{"compound": "initially bare amorphous InGaZnO4 surface at an adsorbed HBr coverage of 7.7 nm⁻²", "system": "simulation cell with a 1.16 nm² cross-section parallel to the surface", "method": "r²SCAN+rVV10", "remark": "a rebuilt layer, which a real surface needn't reach; one patch of a glass that a learned potential made", "mean Bader charge before the modification (surface Ga bonded to 1 Br of the added atoms) [e]": 1.92, "mean Bader charge after the modification (surface Ga bonded to 1 Br of the added atoms) [e]": 1.81, "mean length of the intact back bonds to O before the modification (surface Ga bonded to 1 Br of the added atoms) [Å]": 1.859, "mean length of the intact back bonds to O after the modification (surface Ga bonded to 1 Br of the added atoms) [Å]": 1.900}
{"compound": "a-SiO2 surface at a coverage of 4.1 OH/nm²", "system": "band of the umbrella of CH3 bonded to Si (2 modes per cell) at the reacting site after the step O-H* + SiMe3(NMe2) → O-SiMe2(NMe2)* + CH4, cell covering 1.5 square nanometres", "method": "r²SCAN+rVV10", "remark": "such values missed their lab check in r2SCAN+rVV10; one small patch, and a learned potential made the glass; noisy force constants; the product may have lower forms", "harmonic wavenumber of the band's lowest mode [cm-1]": 1276, "harmonic wavenumber of the band's highest mode [cm-1]": 1292}